Calculated properties

formula & space group & system & functional & volume [Å³/atom] \\
\hline
Sr$_{2}$Ca$_{2}$AsBiO & I4mm & -1.5% biaxial strain parallel to (110) & PET-OMat-S+D3(BJ) (machine-learned potential) & 26 \\
ordered MgSe$_{0.125}$Te$_{0.875}$ & Fmm2 & - & MACE-MPA-0 (machine-learned potential) & 33 \\